Q: What does r2SCAN+rVV10 give for Br₂NbO in #5 (at 300 kelvin)?
A: The lattice thermal conductivity along the a axis within a single 100 nm grain is 0.98 W m⁻¹ K⁻¹, the grain-interior phonon thermal conductivity parallel to b at 100 nm grain size is 10 W m⁻¹ K⁻¹ and the intragrain lattice thermal conductivity along c for a grain size of 100 nm is 7.0 W m⁻¹ K⁻¹.